Cl on Sb's site in Al2SbAs (P-4m2) (an ordered alloy) was studied in DD-RSH-CAM, where its shortest Cl–Al bond length, q = +2 equals 2.40 angstrom, its chlorine displacement from the lattice site in the +2 charge state equals 0.41 angstrom, its shortest Cl–Al bond length, q = 0 equals 2.31 angstrom and its chlorine displacement from the lattice site in the 0 charge state equals 1.06 angstrom.